DFT results

1. Sr2ZrRuO6 [P4/mmm, tetragonal], initial symmetry P4mm: MACE-MPA-0 (machine-learned potential) E_f -2.6 eV per atom
2. NbAg [Cmmm, orthorhombic], with the lattice vectors of MoAg: MACE-MPA-0 (machine-learned potential) bulk modulus B0 216 GPa
3. InGaSb2 [P3m1, trigonal]: PET-MAD-S 1.6 (machine-learned potential) (remark: without LO-TO splitting) highest phonon wavenumber at q = 0 (without LO–TO splitting) 204 cm⁻¹
4. TaWAl6 [P-6m2]: PBEsol D_calc 7.099 g/cm3, ⟨dNN⟩ 2.771 angstrom, lattice parameter a 5.557 angstrom, c lattice constant 4.608 angstrom, average Al-site bond length (12 nearest neighbors) 2.793 angstrom
5. W4S7Se [P3m1, trigonal], at a pressure of 1 GPa: GFN1-xTB (tight binding) directionally averaged hole effective mass (harmonic mean) 0.709 m_0
6. AgSbTi2O6 [R3], -2.25% biaxial strain in the (0001) plane: MACE-MPA-0 (machine-learned potential) (remark: doubtful: it relaxed to a cell whose proportions differ from the given one's by over 8%) energy difference ΔE with respect to the unstrained lattice 7.720 meV per atom, mean in-plane stress (negative in compression) -3.923 GPa
7. Zn3SeTe2 [P3m1, trigonal]: PET-OMAD-S (machine-learned potential) second-order elastic constant C44 21.33 GPa
8. NaCl-type HfC, ε = +1.5% along [001], all other strain components zero: AM05 (remark: doubtful: the differences between the cells may be largely numerical noise or rounding; without LO-TO splitting) highest phonon wavenumber at q = 0 (without LO–TO splitting) 462 cm⁻¹
9. Pb2ZrGeN4 [Cm, monoclinic]: GLLB-SC calculated Eg^dir 3.656 eV
10. BiSbSTe2 [R3m, rhombohedral], +2.4% (0001) biaxial strain, out-of-plane dimension fixed: PBE+D3(BJ) ⟨dNN⟩ 2.957 angstrom, minimum distance from Bi to its nearest neighbors 3.053 angstrom, maximum first-shell Bi–neighbour separation r_max 3.302 angstrom
11. Ge2SbAlSe5 [P3m1, trigonal], at a pressure of 1 GPa: HSEsol calculated Eg 0.5 eV
12. K2AgBiSb2 [P-4m2]: PET-MAD-S 1.6 (machine-learned potential) (remark: doubtful: it relaxed to a cell whose proportions differ from the given one's by over 8%) Hill-averaged shear modulus GH 7.76 GPa, Young's modulus E in the Hill approximation 20.71 GPa, second-order elastic constant C11 30.53 GPa, second-order elastic constant C12 16.41 GPa, second-order elastic constant C13 15.09 GPa, second-order elastic constant C33 33.99 GPa
13. CoSbS [P213, cubic], -2.4% (001) biaxial strain, out-of-plane dimension fixed: PBEsol lowest ω_opt(Γ) (< 0 if imaginary) 117.5 cm⁻¹
14. In2Ga3P2As3 [Imm2, orthorhombic]: vdW-DF-cx (remark: doubtful: it includes the strain energy of another functional's geometry) E_f -0.3 eV per atom
15. Sn2Si3C5 [R3m, rhombohedral], +2% equibiaxial strain in (10-10): PBEsol calculated Eg^dir 2.046 eV
16. TaVO4 [Cmmm, orthorhombic], with the lattice vectors of TaNbO4: PW91 near-Fermi-level density of states (DOS, window half-width ≈ 0.2 eV) 0.401 states/eV per atom, DOS spin polarization near EF 83.21 %, largest on-site spin moment 1.755 μB
17. MgPt2 [Fd-3m, cubic], with the lattice vectors of NaPt2: PBEsol calculated Eg 0.0 eV
18. HfMoN2 [P-6m2, hexagonal]: PET-OMat-S (machine-learned potential) E_f -1.0 eV per atom
19. Co2NiAg [R3m, rhombohedral]: PBEsol mean atomic volume 12 Å^3/atom
20. rock-salt SnSb, -2% strain applied along the [111] axis: r2SCAN (remark: doubtful: the k-mesh, or the interpolation on it, may be too coarse) near-Fermi-level density of states (DOS, window half-width ≈ 0.2 eV) 0.414 states/eV per atom, avg. Fermi velocity vF 13.83 10⁵ m/s
21. B2NP [Amm2]: r2SCAN+rVV10 calculated Eg 1.1 eV
22. Au6BSi2 [P-62m, hexagonal]: PBEsol near-Fermi-level density of states (DOS, window half-width ≈ 0.2 eV) 0.283 states/eV per atom
23. AuCdSb [F-43m, cubic], ε = +2.4% along [001], all other strain components zero: PBE calculated Eg 0.0 eV
24. SnSi5Ge6 [Pmm2, orthorhombic]: PET-OMat-S (machine-learned potential) Hill-averaged shear modulus GH 46.98 GPa, Young's modulus E in the Hill approximation 114.1 GPa, isotropic Poisson ratio (VRH) 0.214, theoretical Vickers hardness (Hv, empirical model) 7.094 GPa, polycrystalline longitudinal sound velocity 5.566 km s⁻¹, vt (polycrystal) 3.358 km s⁻¹
25. GeBiSbTe4, sheet, +1% equibiaxial in-plane strain: PBEsol (remark: doubtful) valence band maximum below the vacuum level 4.7 eV
26. Ti2NbMoAl12 [Pmmm, orthorhombic], -1.5% (100) biaxial strain, out-of-plane dimension fixed: PBEsol ⟨dNN⟩ 2.664 angstrom, minimum distance from Ti to its nearest neighbors 2.663 angstrom, maximum first-shell Ti–neighbour separation r_max 2.823 angstrom
27. rutile FeF2 [P42/mnm], +2% biaxial strain in the (001) plane: r2SCAN (remark: doubtful) ⟨dNN⟩ 1.994 angstrom
28. WMoTe4, sheet, +2.4% biaxial strain in its plane: PBE lowest ω_opt(Γ) (< 0 if imaginary) 68.27 cm⁻¹
29. TaWN2 [Cm, monoclinic], -0.8% equibiaxial strain in (001): MACE-MPA-0 (machine-learned potential) energy difference ΔE with respect to the unstrained lattice 1.195 meV per atom, mean in-plane stress (negative in compression) -2.047 GPa
30. HfTe2 [P-3m1]: LDA+SOC near-Fermi-level density of states (DOS, window half-width ≈ 0.2 eV) 0.328 states/eV per atom, avg. Fermi velocity vF 5.081 10⁵ m/s
31. Mg3Zn3Al4N8 [C2, monoclinic], +3% strain applied along the [010] axis: PBEsol energy difference ΔE with respect to the unstrained lattice 5.363 meV per atom, uniaxial stress σ (positive in tension) 5.101 GPa
32. TaW2Mo2C5 [P-6m2, hexagonal]: r2SCAN E_f -0.2 eV per atom